Simulation summary

Crystal; Space group; Case; Theory; Result
CaCl2-type platinum(IV) oxide(1 1 0); -; 6.4 Å film; DFT-r2SCAN; surface energy 1.44 J/m²
ZrNb2N3; No. 187; carbon replacing nitrogen (site 1 of 3), 1 in 24; HSEsol; density of states within about 0.4 eV of the Fermi level 0.222 states/eV per atom